{"compound": "β-Si3N4(0001) with 6.0 NH2 and 6.0 NH per nm²", "system": "surface N atom (bonded to 2 Si, and to Hf of the adsorbate; 1.5 Å below the adsorbate-free surface's top heavy atom) beside the adsorbed product of the step N-H* + N-Hf(NH2)3* → (N)2Hf(NH2)2* + NH3 (earlier: HfCl4 binds at N-H and loses Cl as HCl, then NH3 replaces the grafted group's Cl with NH2, releasing HCl (three times)), coverage 0.67 per nm²", "method": "r2SCAN ΔSCF on r2SCAN+rVV10 geometries", "remark": "its lab check passed, but had no case like this; the product may have lower forms", "binding energy Eb of the nitrogen 1s level with respect to the vacuum level of the surface without adsorbates (calibrated to one measured line) [eV]": 399.59, "binding energy offset of the nitrogen 1s photoemission peak from the substrate's own peak [eV]": -0.83, "ΔBE_initial(N 1s) vs. substrate peak [eV]": -0.80, "final-state component of the N 1s CLS (referenced to the substrate line) [eV]": -0.03}
{"compound": "pristine Mo(110)", "system": "N atom (bonded to 2 C, and to Mo of the surface) of intact adsorbed 1,2,4-triazole, coverage 0.89 per nm²", "method": "PBEsol ΔSCF on r2SCAN+rVV10 geometries", "remark": "its lab check passed, but had no case like this", "N 1s core-level binding energy relative to EF (calibrated against one experimental peak) [eV]": 398.35}
{"compound": "amorphous SiO2 with 4.1 OH groups/nm²", "system": "N atom (in C4H13N2Si; bonded to 2 C and Si) of the adsorbed product of the step O-H* + SiH(NMe2)3 → O-SiH(NMe2)2* + HNMe2, coverage 0.69 per nm²", "method": "r2SCAN ΔSCF on r2SCAN+rVV10 geometries", "remark": "its lab check passed, but had no case like this; one small patch, and a learned potential made the glass; the surface is metastable, as it has a lower form; the product may have lower forms", "binding energy Eb of the nitrogen 1s level with respect to the vacuum level of the surface without adsorbates (calibrated to one measured line) [eV]": 404.12}
{"compound": "hydroxylated monoclinic HfO2(-111) surface (2.3 terminal OH/nm², 2.3 bridging OH/nm²)", "system": "N atom (bonded to 2 C and Hf) of intact adsorbed Hf(NEtMe)4, coverage 0.76 per nm²", "method": "PBEsol ΔSCF on r2SCAN+rVV10 geometries", "remark": "its lab check passed, but had no case like this", "binding energy Eb of the nitrogen 1s level with respect to the vacuum level of the surface without adsorbates (calibrated to one measured line) [eV]": 402.51}
{"compound": "AlN(0001) slab with a mixed top termination of 75% Al–NH2 and 25% Al–NH3", "system": "surface N atom (bonded to 2 H and Al, and to Al of the adsorbate; accepting an H bond from N, donating 2 H bonds to N; 0.1 Å above the adsorbate-free surface's top heavy atom) beside intact adsorbed AlMe3, coverage 1.00 per nm²", "method": "PBEsol ΔSCF on r2SCAN+rVV10 geometries", "remark": "its lab check passed, but had no case like this; the slab has an unscreened polarization field; the slab's own field lowers the top's lines by roughly 0.55 eV against the substrate's", "binding energy Eb of the nitrogen 1s level with respect to the vacuum level of the surface without adsorbates (calibrated to one measured line) [eV]": 401.95, "binding energy offset of the nitrogen 1s photoemission peak from the substrate's own peak [eV]": 1.11}
{"compound": "amorphous InGaZnO4 with 6.9 OH groups/nm²", "system": "N atom (bonded to 2 C, and to Zn of the surface) of intact adsorbed pyridine, coverage 0.86 per nm²", "method": "HSE06 ΔSCF on r2SCAN+rVV10 geometries", "remark": "its lab check passed, but had no case like this; one small patch, and a learned potential made the glass; the surface is metastable, as it has a lower form; a bond of the surface opens", "binding energy Eb of the nitrogen 1s level with respect to the vacuum level of the surface without adsorbates (calibrated to one measured line) [eV]": 404.77}
{"compound": "pristine Ru(0001)", "system": "N atom (in H3NSi3; bonded to 3 Si, and to Ru of the surface) of reacted trisilylamine (split into H6NSi3 (on Ru) and 3 × H (on Ru)), coverage 0.99 per nm²", "method": "PBEsol ΔSCF on r2SCAN+rVV10 geometries", "remark": "its lab check passed, but had no case like this; other products may be lower", "N 1s core-level binding energy relative to EF (calibrated against one experimental peak) [eV]": 397.46}
{"compound": "hydroxylated (0001) surface of α-Al2O3 with a bridging OH density of 15.3 nm⁻²", "system": "N atom (in C12H30HfN3; bonded to 2 C and Hf; one of 3 alike) of the adsorbed product of the step O-H* + Hf(NEt2)4 → O-Hf(NEt2)3* + HNEt2, coverage 0.73 per nm²", "method": "PBEsol ΔSCF on r2SCAN+rVV10 geometries", "remark": "its lab check passed, but had no case like this; the product may have lower forms", "binding energy Eb of the nitrogen 1s level with respect to the vacuum level of the surface without adsorbates (calibrated to one measured line) [eV]": 401.28}